Q: What does ωB97M-V/SMD//B3LYP-D4 give for the aqueous cleavage of the Zr-O bond of ZrF3-OZr(OH)3 (a cluster model of ZrO2) by H2O2 (keeping its O-O bond) (3 further explicit waters, etchant at 1 mol/L, a path on which the metal first binds the new group) (remark: this method missed its lab check; includes the metal's uptake of water; the metal may hold too few waters; forms with a further bridge, which can be much lower, were left out)?
A: The electronic energy of TS4 (Zr–O bond cleavage) relative to the separated reactants is -142.8 kJ mol⁻¹.